Calculated properties

[DFT (PBEsol)] WTi5C4Si2 (P3m1), neutral Ti vacancy (site 3 of 5), 48-atom cell, from the pure elements: formation enthalpy = 5.92 eV
[DFT-LDA] ordered CdS0.2Se0.8 (I-4, no. 82), neutral Se interstitial, 30-atom cell, μi = μi(pure element) (remark: doubtful: it includes the strain energy of another functional's geometry): formation enthalpy = 1.34 eV
[r²SCAN-L] Ca3NTe (Pm-3m, no. 221), neutral vacant Ca site, 40-atom cell, μi = μi(pure element) (remark: doubtful: it includes the strain energy of another functional's geometry): formation enthalpy = -0.37 eV
[SevenNet-l3i5 (machine-learned potential)] MnSnTe4Tl2 (I-42m, no. 121), neutral Te on the Sn site, 32-atom cell, μi = μi(pure element) (remark: not the ground state): formation enthalpy = 0.83 eV